First-principles data

Ge(100)-(2×1) with one SH and one H on each dimer, all SH on the same side of the dimer row, etch step (*Ge)2(*GeH)Ge(SH) + HBr(g) → (*Ge)2GeBr(SH) + *GeH2 (HBr breaking the Ge-Ge dimer bond), site atom Ge initially bonded to S (2.26 Å) and three Ge (2.45, 2.46, 2.50 Å), 1.28 nm² supercell / r²SCAN+rVV10 (remark: this method missed its lab check on barriers; a lower path may exist) / intrinsic activation energy (relative to the adsorbed reactant): 1.21 eV / transition state energy with respect to the separated reactants: 0.85 eV / reverse activation barrier, Ea,rev: 0.93 eV
(La + V)-doped rutile TiO2 (16-f.u. cell, Ti sites substituted with 1 La and 1 V), lowest-energy arrangement identified, zero stress, space group P1, ideal rutile cell setting with a ≤ b / r²SCAN+rVV10 (remark: this method missed its lab check; the rutile cell is partly reconstructed; the rutile cell can't hold a distortion that may lower it; the cell is polar, so this may be a frozen ferroelectric's response; undoped rutile TiO2 comes out much too soft) / soft-mode frequency ωs in the a direction: 72 1/cm / frequency of the soft mode polarized along b: 148 1/cm / frequency of the c-polarised soft phonon: 88 1/cm / fraction of the a-axis ionic permittivity due to the soft mode: 0.16 / proportion of the ionic dielectric response along b arising from the soft phonon: 0.39 / relative contribution of the soft mode to the lattice dielectric constant along c: 0.22
hexagonal lanthanum oxide, pair made of Y substituting for La and interstitial O, charge -1, spin 1/2, about Cs symmetry, nucleus: La with 8 O at 2.37 to 3.21 Å, 2.39 Å from the atom with the most spin, mean of 2 alike / HSE06 (remark: this charge is never the stable one; the isotropic part lacks core polarization) / smallest-magnitude principal value of the ¹³⁹La hyperfine tensor: -16.0 MHz / ¹³⁹La A-tensor principal component (intermediate in magnitude): -16.9 MHz / largest-magnitude principal value of the HFC tensor A(¹³⁹La): -20.0 MHz
α-quartz silica, pair made of Hf substituting for Si and an interstitial Cu atom, charge +2, spin 1/2, about C1 symmetry, nucleus: O with 2 Si at 1.65 to 1.66 Å and 1 Cu at 2.24 Å, 2.24 Å from the atom with the most spin / DD-PBE0 on HSE06 geometries (remark: the sign means little, as η is near 1) / ¹⁷O NQCC: -4.74 MHz
InAlP2 (P-4m2), Au substituting for Al / r²SCAN (remark: this charge state isn't settled) / shortest Au–P separation, defect charge +1: 2.39 angstrom / Au dopant offset from the lattice site at q = +1: 0.15 angstrom / shortest Au–P separation, defect charge 0: 2.43 angstrom / Au dopant offset from the lattice site at q = 0: 0.03 angstrom / shortest Au–P separation, defect charge -1: 2.44 angstrom / Au dopant offset from the lattice site at q = -1: 0.04 angstrom
amorphous In-Ga-O with In:Ga = 3:1, In atom (bonded to 6 O; 3.96 Å from the defect) at interstitial H (charge +1; as a hydroxyl; nearest metals In at 2.5 Å, In at 2.7 Å, In at 2.9 Å, In at 3.0 Å and In at 3.1 Å) / LAK on r²SCAN geometries (remark: such values missed their lab check, which had only other elements; a learned potential made the glass) / ¹¹⁵In nuclear quadrupole coupling constant (C_Q): -139 MHz
gas-phase dissociative electron attachment e⁻ + SnHEt3 → SnEt3 + H⁻ / CCSD(T)//ωB97X-D3(BJ) (remark: not checked against measurements) / thermodynamic energy threshold E_thr at 0 K: 2.51 eV
Ru(CO)5 adsorbed on Ru(0001) precovered with 3.8 CO per nm², 1.59 nm² cell / RPBE//rev-vdW-DF2 (remark: the same calculation in rev-vdW-DF2 missed its lab check on clean surfaces; a ligand is bound by another atom than usual; it may split as it lands; an adsorbed state may be short-lived) / coverage-induced change in adsorption energy from the clean surface (positive if weaker): 0.87 eV
MFM capacitor at V = 0 (film: Pca21 Hf0.5Zr0.5O2 (001), both electrodes: TaC (111) with C termination), 8 cation planes thick, ordered alloy, rock-salt TaC strained to fit the film, single domain, polarization counted from cubic fluorite / PBEsol on r²SCAN+rVV10 geometries (remark: the same calculation in HSE06 missed its lab check; an electrode reconstructed; an interface reacted) / electron Schottky barrier height with polarization pointing toward the interface: 2.34 eV / p-type Schottky barrier with polarisation pointing towards the interface: 1.76 eV
gaseous MoCl4(thf)2, name: tetrachlorobis(tetrahydrofuran)molybdenum / B2GP-PLYP-D3(BJ)//ωB97X-D3(BJ) (remark: the singlet is spin-contaminated, so the true gap is probably about twice this) / triplet-to-singlet electronic energy change: 0.31 eV
F at the coincidence interface of Cu(111) with N-terminated WC-type TaN(0001), one solute atom per 0.66 nm², matched at 4:3 surface cells, rotated by 30°, TaN strained by -0.6% and -0.6% / RPBE (remark: the same calculation in r2SCAN missed its lab check; an idealized interface, with no sites tried inside the TaN; the fracture surfaces are metastable) / solute-induced change in the work of separation per solute atom in the Rice-Wang model, solute on the Cu side after fracture (negative = embrittling): -1.53 eV
ethylcyclopentadienyl elimination from surface-bound Al(CH3CH(CH2)CH3)2(EtCp) to Al(CH3CH(CH2)CH3)2* + EtCp* on the Al/Ru-terminated (110) surface of RuAl / harmonic transition-state theory on optB88-vdW//rev-vdW-DF2 (remark: the same calculation in rev-vdW-DF2 missed its lab check on barriers) / log10 of the site-normalized backward rate constant in s⁻¹ at unit coverages, 300 °C: 8.2 / log10 of the reactive sticking coefficient at 300 °C: 0.0
diamond cubic Si (Fd-3m), interstitial Pt, net spin 1 μB at charge +1 and 0 μB at charge 0 / DD-r²SCAN (remark: such values missed their lab check) / vertical emission energy for radiative electron capture at charge state +1: 1.02 eV / vertical hole photoionization energy of the defect in charge state +1: 0.13 eV
beta-silicon nitride, Ir substituting for Si, charge -2, spin 1/2, about C1 symmetry, nucleus: Si with 4 N at 1.64 to 1.76 Å, 3.14 Å from the atom with the most spin / HSE06 (remark: the ground state is unsure; the isotropic part lacks core polarization) / isotropic part of the ²⁹Si hyperfine tensor: 8.96 MHz / axial component b of the ²⁹Si hyperfine tensor (A∥ = a + 2b): -0.97 MHz
clean GaAs(111)B-(2×2) surface, reaction Zn(C2H5)2(g) → ZnC2H5* + C2H5* (dissociative adsorption) at two atoms of one trimer (bare As and bare As), cell cross-section 1.66 nm² parallel to the surface / r²SCAN+rVV10 (remark: this method missed its lab check on barriers) / activation barrier from the adsorbed state: 0.65 eV / ETS relative to separated reactants: 0.13 eV / barrier for the reverse reaction: 1.39 eV / energetic span of the reaction path (largest rise from any state to a later one): 0.65 eV
wurtzite AlN (P63mc), Y on Al's site next to interstitial N, charge +3, atom: Y with 6 N at 2.14 to 3.05 Å, part of the defect / PBEsol ΔSCF on r²SCAN geometries (remark: such values missed their lab check, which had only other elements; an unsure alignment) / Y 3d binding energy minus that of yttrium substituting for aluminum in charge state 0: 1.86 eV